crystal	symmetry	theory	result
Ir2Al3 (015)	Immm, orthorhombic	r²SCAN	surface energy 1.70 J/m2
Fe2CoB2	P4/mbm, tetragonal	r²SCAN	E_f -0.23 eV per atom